Computed values

formula	system	theory	remark	result
the reaction HCOOH* → HCOO* + H* on Mo(110) precovered with 5.3 I per nm²	1.12 nm² cell	harmonic transition-state theory on RPBE//rev-vdW-DF2	the layer rearranges into a higher form than its reference, and a lower one may exist; any barrier to entering the layer is left out	log10 of the reaction probability per collision from the gas (300 °C, if the layer doesn't block it) -9.4
the reaction Rh(acac)(cod)* → Rh(CH3C(O)CHC(CH2)O)(cod)* + H* on Rh(211) precovered with 7.9 O per nm²	1.78 nm² cell, acac: acetylacetonate, cod: 1,5-cyclooctadiene	harmonic transition-state theory on rev-vdW-DF2	this method missed its lab check on clean surfaces' barriers; may be too fast, as any rise to the separated fragments isn't counted	log10 of the reaction probability per collision from the gas (300 °C, if the layer doesn't block it) -3.9
HCOOH* → HCOO* + H* step on an Ru(0001) slab with 1.9 chd per nm² already adsorbed	1.59 nm² cell, chd: 1,3-cyclohexadiene	harmonic transition-state theory on optB88-vdW//rev-vdW-DF2	the same calculation in rev-vdW-DF2 missed its lab check on clean surfaces' barriers; any barrier to entering the layer is left out	log10 of the reaction probability per collision from the gas (300 °C, if the layer doesn't block it) 0.0
dissociation of adsorbed Si2H6 into SiH3SiH2* and H* on Si-terminated NbSi2(10-12) bearing 7.8 CH3O per nm²	cell cross-section 1.53 nm^2	harmonic transition-state theory on optB88-vdW//rev-vdW-DF2	the same calculation in rev-vdW-DF2 missed its lab check on clean surfaces' barriers; the surface itself rearranges; the barrier may be far too high, as the top wasn't joined to the reactant; no saddle, as the path falls straight to the products	log10 of the reaction probability per collision from the gas (300 °C, if the layer doesn't block it) -13.4
reaction Ir(Me-amd)(CO)2* → Ir(CO)2* + Me-amd* on Ir(111) precovered with 5.6 CO per nm²	1.61 nm² cell, Me-amd: N,N'-dimethylacetamidinate	harmonic transition-state theory on RPBE//rev-vdW-DF2	a lower path may have been missed; DFT didn't follow the whole path; may be too fast, as any rise to the separated fragments isn't counted	log10 of the reaction probability per collision from the gas (300 °C, if the layer doesn't block it) -24.8
SiI3-elimination step cyclo[C(CH3)(SiI3)CHCHCHCH]* → (MeCp)* + SiI3* on an Si-terminated HfSi(210) slab (cell axes ordered b < c < a)	-	harmonic transition-state theory on optB88-vdW//rev-vdW-DF2	the same calculation in rev-vdW-DF2 missed its lab check on barriers; it probably has a faster way to split; further bonds break past the saddle	log10 of the reaction probability per collision from the gas (300 °C) 0.0
surface reaction WO2Cl2* → WO2Cl* + Cl* on silicon-terminated tetragonal WSi2(112) precovered with 4.8 CH3/nm²	cell cross-section 1.24 nm^2	harmonic transition-state theory on RPBE//rev-vdW-DF2	the barrier may be far too high, as the path may not begin at the reactant's lowest pose; the saddle has no imaginary mode on a rigid slab; the surface itself rearranges; the layer rearranges into a higher form than its reference, and a lower one may exist; may be too fast, as any rise to the separated fragments isn't counted	log10 of the reaction probability per collision from the gas (300 °C, if the layer doesn't block it) -25.1
reaction ScCp2Cl* → ScCp2* + Cl* on Al/Sc-terminated Al3Sc(111) precovered with 10.3 Sc per nm²	cell cross-section 2.03 nm^2	harmonic transition-state theory on rev-vdW-DF2	this method missed its lab check on clean surfaces' barriers; the program warned about an electronic state; may be too fast, as any rise to the separated fragments isn't counted	log10 of the reaction probability per collision from the gas (300 °C) 0.0
reaction Al(CH3)2Cl* → Al(CH3)Cl* + CH3* on Al-terminated θ-CuAl2(001) precovered with 2.2 Me-amd per nm²	1.83 nm² cell, Me-amd: N,N'-dimethylacetamidinate	harmonic transition-state theory on RPBE//rev-vdW-DF2	the layer has a lower arrangement that the search missed; the barrier may be too high, as the path starts above the reactants' lowest state; counts from the reactant's rearranged layer; the top may be too high, as its layer is in a higher form than the reactant's; may be too fast, as any rise to the separated fragments isn't counted	log10 of the reaction probability per collision from the gas (300 °C, if the layer doesn't block it) -17.5
dissociation of adsorbed MoF6 into MoF5* and F* on Si-terminated Mo3Si(110) bearing 5.9 CH3 per nm²	cell cross-section 1.35 nm^2	harmonic transition-state theory on RPBE//rev-vdW-DF2	the layer rearranges into a higher form than its reference, and a lower one may exist; any barrier to entering the layer is left out; DFT didn't follow the whole path; may be too fast, as any rise to the separated fragments isn't counted	log10 of the reaction probability per collision from the gas (300 °C, if the layer doesn't block it) -15.4
the reaction Al(CH3)2Cl* → Al(CH3)Cl* + CH3* on Al-terminated RuAl(100) precovered with 13.0 F per nm²	1.07 nm² cell	harmonic transition-state theory on RPBE//rev-vdW-DF2	the barrier may be too high, as the path starts above the reactants' lowest state; the surface itself rearranges; the layer rearranges into a higher form than its reference, and a lower one may exist; any barrier to entering the layer is left out; may be too fast, as any rise to the separated fragments isn't counted	log10 of the reaction probability per collision from the gas (300 °C, if the layer doesn't block it) -11.4
dissociation of adsorbed Co(CO)4 into adsorbed Co(CO)3 and CO on the Co/Si-terminated CoSi(100) surface already bearing 3.4 CO per nm²	cell cross-section 1.17 nm^2	harmonic transition-state theory on RPBE//rev-vdW-DF2	only an estimate, as no saddle converged; may be too fast, as any rise to the separated fragments isn't counted	log10 of the reaction probability per collision from the gas (300 °C, if the layer doesn't block it) -0.5